Calculated properties

With HISS, we obtain for a C vacancy near the interface of nitrided SiO$_2$ on the polar faces of 4H-SiC (nitrided SiO$_2$/4H-SiC interface 1 (Si face, (0001)), 3.8 Å into the 4H-SiC) (remark: one site in one model; a metastable level in HSE06; the same calculation in HSE06 missed its lab check) an E$_t$ − E$_v$ (0/-1), 4H-SiC of 3.11 eV and an E$_t$ − E$_v$ (-1/-2), 4H-SiC of 2.85 eV.